{"compound": "rhombohedral ScCuAg₄ intermetallic", "space_group": "#160", "method": "MS-PBEl", "remark": "doubtful: it includes the strain energy of another functional's geometry", "ScCu₅–ScAg₅ mixing energy (F4̄3m endmembers as reference) [meV per atom]": 1.808}
{"compound": "rhombohedral ScCu₃Ag₂ intermetallic", "space_group": "#160", "method": "MS-PBEl", "remark": "doubtful: it includes the strain energy of another functional's geometry", "ScCu₅–ScAg₅ mixing energy (F4̄3m endmembers as reference) [meV per atom]": -26.43}